Compound & Space group & System & Theory & Theoretical bandgap [eV] & lab value \\
\hline
ordered Cd$_{0.4}$Zn$_{0.6}$Te & I-4m2 & - & r²SCAN & 1.42 & Cd0.4Zn0.6Te (alloy, zincblende, F-43m): optical gap = 1.7 eV (film, direct, thermally evaporated, annealed at 400 C in Ar, UV-VIS-NIR spectroscopy) \\
CGe$_{3}$Si$_{2}$ & Imm2 & - & r2SCAN-L & 0.00 & - \\
Pb5Sb2OTe & P4/mmm & - & DFT-LDA & 0.00 & - \\
B$_{2}$CaO$_{6}$Si & R-3 & - & HSE & 7.82 & - \\
Se$_{3}$SiSn & P2$_{1}$/c & - & HSE & 2.28 & - \\
BHfRh$_{2}$Ru & P4/mmm & - & HSE & 0.00 & - \\
AsCaLi & P6$_{3}$/mmc & - & r²SCAN & 1.40 & - \\
CoTa$_{2}$ & I4/mcm & - & TM & 0.00 & band gap = 0 eV (C16, a metal, no gap) \\
Cu$_{3}$Sn$_{4}$ & C2/m & - & r2SCAN+D3(BJ)-ATM & 0.00 & - \\
Ca$_{2}$P & Pnnm & on the lattice of Sr2P & HSE & 0.00 & - \\
baddeleyite-type O$_{2}$Ti & P2$_{1}$/c & - & HSE & 3.84 & O2Ti (anatase, I41/amd): band gap = 3.2 eV (bulk) \\
K2HfBr6 & C2/m & - & HSE & 4.42 & - \\